First-principles data

* SrYTiB2O7 [R3]: SevenNet-0 (machine-learned potential) B<sub>0</sub> 64 GPa
* GeN<sub>4</sub>O<sub>2</sub>Si<sub>3</sub> [P1, triclinic]: DFT-PBEsol B<sub>0</sub> 112 GPa
* NiSiV [F-43m, cubic]: DFT-PBE B<sub>0</sub> 170 GPa
* ZrSiN2O [Cc]: MACE-MPA-0 (machine-learned potential) B<sub>0</sub> 121 GPa